Computed values

Within r²SCAN, an O vacancy carrying 2 added H near the interface of an Al2O3 layer on As-terminated In0.5Ga0.5As(001) (1.0 Å inside the amorphous Al2O3 layer from interface 1, the top As-terminated (001) In0.5Ga0.5As face) (remark: one site in one model; one charge is only metastable; the glass itself may hold the carrier; includes a wider rearrangement of the stack; the same calculation in HSE06 missed its lab check) is found to have a thermodynamic charge-state transition energy (0/-1) from the valence band top of In0.5Ga0.5As of 0.99 eV and a thermodynamic charge-state transition energy (0/-2) from the valence band top of In0.5Ga0.5As of 0.53 eV.
a Si dangling bond (three C back bonds) near the interface of SiO2 with the polar faces of 4H-SiC (0.8 Å into the 4H-SiC from interface 1, the Si face, (0001), of 4H-SiC against SiO2, total charge 0, reaction: Si• + H2 → Si-H + H) was studied in r²SCAN (remark: one path at one site in one model; the same calculation in HSE06 missed its lab check), where its ΔE of reaction, isolated reactants to isolated products equals 1.03 eV.
solid Cr(C11H10)(CO)3 (C11H10 has SMILES C1=CC2CC1c1ccccc12) (molecular crystal, s.g. Pna2₁, 4 formula units per unit cell) was studied in PBE0-D4//rev-vdW-DF2 (remark: the same calculation in rev-vdW-DF2 missed its lab check on differences between like compounds), where its static energy of sublimation ΔE_sub, phonons and molecular vibrations excluded equals 110.3 kJ mol⁻¹, its sublimation enthalpy ΔH_sub at 298 K equals 104.2 kJ mol⁻¹ and its D4 dispersion contribution to the static sublimation energy equals 99.6 kJ mol⁻¹.
Within HSE06 on r2SCAN geometries, a Ga atom (bonded to 4 O at 1.82 to 1.85 Å) in amorphous In-Ga-Zn oxide (In:Ga:Zn = 1:4:1) (defect-free, quenched sample 8) (remark: such values missed their lab check; a learned potential made the glass) is found to have a ⁷¹Ga quadrupolar coupling constant C_Q of 11.7 MHz.
An O atom (bonded to 4 In; 3.08 Å from the defect) at an O vacancy holding one H (charge +1; as H on metal; the missing O was bonded to 4 In; nearest metals In at 1.9 Å, In at 2.2 Å, In at 2.2 Å, In at 2.7 Å and In at 3.4 Å) in amorphous In2O3 was studied in r²SCAN (remark: such values missed their lab check; a learned potential made the glass), where its ¹⁷O quadrupole coupling constant (C_Q) equals 2.83 MHz and its quadrupolar asymmetry parameter ηQ equals 0.10.
interstitial H in amorphous In-Ga-Zn oxide (In:Ga:Zn = 1:2:1) (171-atom sample no. 5) was studied in HISS + transition-state theory with r2SCAN prefactors (remark: a learned potential made the glass; the activation energy is too high, to judge by measurements; the highest saddle's energy is only estimated), where its log10 of the defect diffusion coefficient in cm²/s at 100 °C, with the Fermi level at the CBM and trapping at charge -1 equals -24.3.
[Ir(C2H3N3)(OH)(H2O)4]²⁺ dissolved in water (octahedral, singlet, ligand bound by 1 ring N, protonated at ring N; ligand, in any protonation state: 1,2,4-triazole) was studied in B3LYP-D4/C-PCM with no outer waters, where its bond distance from Ir to the endocyclic N atom of the ligand equals 2.001 Å, its d(Ir–OH) equals 1.996 Å, its shortest Ir–OH2 bond length equals 2.067 Å and its Ir–H2O bond length (max) equals 2.136 Å.
Within r²SCAN, Co_Ga at the perfect basal screw dislocation in hexagonal GaN (P6_3mc, #186) (Burgers vector 1/3⟨11-20⟩, line along ⟨11-20⟩, core structure: shuffle set, in the middle of a six-membered ring, one defect per 12.7 Å of line) (remark: not checked against measurements) is found to have a charge transition level ε(+1/0) at the dislocation core, relative to the bulk VBM of 0.28 eV, a charge transition level ε(0/-1) at the dislocation core, relative to the bulk VBM of 1.23 eV, a (+1/0) transition level above the bulk valence band maximum for the defect in bulk material of 0.14 eV and a (0/-1) transition level above the bulk valence band maximum for the defect in bulk material of 1.26 eV.